1. O$_5$VW (I4mm), at 3 GPa: PBE (remark: doubtful) net magnetization 0.03 μB per atom
2. paraelectric ISSb: r2SCAN+rVV10 average electron effective mass 0.36 m0
3. C$_3$Ge$_2$Si$_5$ (R3m): LDA density of states within about 0.2 eV of the Fermi energy 0.231 states/eV per atom
4. Cd3SSeTe (P3m1): PBE+D3 isotropic shear modulus μ (Hill approximation) 12.39 GPa, modulus of elasticity (Hill average) 34.23 GPa, second-order elastic constant C$_{11}$ 68.61 GPa, second-order elastic constant C$_{12}$ 39.69 GPa, second-order elastic constant C$_{13}$ 34.95 GPa, second-order elastic constant C$_{33}$ 76.51 GPa